With r2SCAN+rVV10, we obtain for VHgLiO4 (Cmcm) a calculated Eg of 2.04 eV. Calculations on CrNaK2F6 (111) (Fm-3m) with r2SCAN+U yield a surface energy γ of 0.55 J/m^2. With r2SCAN, we obtain for Cu17Pu2 (R-3m) a bandwidth of hyperbolic dispersion of 0.00 eV, a chroma of 4, a L* value of 81.8, a colour coordinate a* of 4, a b* color value (+ yellow, − blue) of 1 and a lowest plasma energy ħω_p over all polarisations of 2.94 eV. With phonons alone in r2SCAN, at 300 K, we obtain for Cu4LaCa (Immm) an electron λ_mfp(300 K) of 5.7 nm and a resistivity due to phonon scattering at 300 K, calculated with the r2SCAN functional and any correction for spin-orbit interaction of 26.54 μΩ·cm. With r2SCAN, we obtain for Ti4SiN2 (Cmcm) a r2SCAN electron-phonon resistivity at 300 K in the lowest-resistivity direction, including any SOC correction of 28.87 μΩ·cm. With r2SCAN+rVV10, we obtain for GeSiS3 (P21/c) a net magnetic moment μ of 0.00 μ_B/atom. With anisotropic Eliashberg theory in PBEsol, we obtain for In7Y (Fm-3m) a superconducting critical temperature Tc (anisotropic Migdal–Eliashberg) of 1.7 K. Calculations on Ga2Mg3Se6 (C2) with HSE06 yield a net magnetic moment μ of 0.00 μ_B/atom. Calculations on CN (100) (Pnnm) with r2SCAN yield a surface energy γ of 0.55 J/m^2. With r2SCAN+D4, we obtain for TiAsTe (011) (Immm) a surface energy γ of 0.52 J/m^2. With r2SCAN, we obtain for Ti3ScN4 (Pm-3m) a logarithmic moment ω_log of the Eliashberg spectral function at the r2SCAN level of 32.9 meV, a λL (clean limit, r2SCAN) of 37 nm, an intrinsic coherence length ξ0 from r²SCAN of 74 nm, a r2SCAN superconducting gap anisotropy on the Fermi surface of 66 % and a r2SCAN-calculated λ × mean-squared phonon energy of 1109 meV². Calculations on GeS2 (P6_3mc) (temperature: 300, mass of: Ge, mass: 118.7) with Boltzmann equation in r2SCAN+rVV10, with Ge's mass set to 118.7 yield a κl,avg (300 K, BTE, r2SCAN, mass of one element modified) of 8.16 W m⁻¹ K⁻¹, a largest principal value of the r2SCAN BTE lattice thermal conductivity tensor at 300 K with the mass of one element artificially altered of 11.39 W m⁻¹ K⁻¹, a smallest principal component of the lattice thermal conductivity tensor at 300 K from the Boltzmann transport equation with r²SCAN and a modified mass for one element of 1.72 W m⁻¹ K⁻¹, a lattice thermal conductivity anisotropy κ_max/κ_min at 300 K with one element's mass changed (BTE, r2SCAN) of 6.62, a direction-averaged κL at 300 K without isotope scattering (r2SCAN phonon BTE, modified atomic mass for one element) of 8.31 W m⁻¹ K⁻¹ and a r²SCAN BTE mode-averaged phonon linewidth normalized by frequency at 300 K with mass substitution on one element of 2.86 %. Calculations on the (10-11) surface of Er2Fe3Al (R-3m) with r2SCAN yield a workfunction of 2.78 eV. Calculations on BiDy3O4Cl4 (P4mm) with r2SCAN+rVV10 yield a volume of 17.0 Å³/atom. With HSE06, we obtain for Li3Ni5O10 (P-1) (temperature: 300) a relative contribution of four-phonon processes to the scattering of heat-carrying modes at 300 K, from the Boltzmann transport equation with HSE06 of 14.3 % and a mean free path above which phonons carry half of the heat at 300 K (Boltzmann transport, HSE06) of 20.0 nm. With r2SCAN, we obtain for TaLi3O4 (P2/c) a shear modulus G of 64 GPa and a Young's modulus E of 158 GPa. Calculations on GaCd2CuTe4 (I-4) with r2SCAN+rVV10 yield an E_f of -0.41 eV atom⁻¹. Calculations on Hf2Ni2Si3 (C2/m) with r2SCAN yield a net magnetic moment μ of 0.00 μ_B/atom. With r2SCAN, we obtain for HfRb2Te3O12 (R-3m) a bulk modulus B of 119 GPa. Calculations on V2SiC (P6_3/mmc) with r2SCAN yield a r2SCAN electron-phonon resistivity at 300 K in the lowest-resistivity direction, including any SOC correction of 21.59 μΩ·cm. Calculations on Bi5AuBa8 (I-4) with HSE06 yield a calculated Eg of 1.02 eV. Calculations on TaI4 (101) (C2/m) with r2SCAN+rVV10 yield an ionization energy of 5.63 eV. Calculations on CaBaGe (101) (Pnma) with r2SCAN yield a surface energy γ of 0.57 J/m^2. With Boltzmann equation in r2SCAN+rVV10, we obtain for Ge2TeS2 (Cc) a r2SCAN BTE coherent share of κ_lat at 300 K of 13.36 %, a ratio of maximum to minimum directional lattice thermal conductivity at 300 K from the Boltzmann transport equation with the r2SCAN functional of 1.33, a smallest principal value of the lattice thermal conductivity tensor at 300 K from the Boltzmann transport equation with r²SCAN of 0.60 W m⁻¹ K⁻¹, a r2SCAN Boltzmann-equation mean phonon linewidth relative to frequency at 300 K of 3.00 % and a mean κ_lat at T = 300 K obtained by solving the phonon Boltzmann equation with r2SCAN force constants of 0.73 W m⁻¹ K⁻¹.